Calculated properties

crystal	space group	case	functional	remark	smallest-magnitude principal value of the ¹¹B hyperfine tensor [MHz]	intermediate-magnitude principal value of the ¹¹B hyperfine tensor [MHz]	¹¹B principal hyperfine component Azz (largest in magnitude) [MHz]	core-polarization contribution to the ¹¹B isotropic hyperfine coupling constant [MHz]
h-BN	P6_3/mmc, No. 194	nearest-neighbor v_N–Si_B pair, at the measured lattice, charge -1, spin 1/2, about C2 symmetry, nucleus: B with 3 N at 1.40 to 1.44 Å, 4.13 Å from the atom with the most spin, mean of 2 alike	HSE06 hybrid DFT	in a test radical the isotropic part was over 25% off the all-electron value	1.91	2.38	4.72	-0.63